Computed values

Formula; Symmetry; Case; Theory; Result
trigonal Mo₂STe₇W₂; P3m1; Nb on the W site (Nb_W) (next to 6 Te), sublattice concentration 1/6; rVV10; substitution energy E_sub -1.07 eV
CdHgS2; Pmc21; (010) surface, 7.2 Å film; vdW-DF3-opt2; VBM depth below vacuum 5.96 eV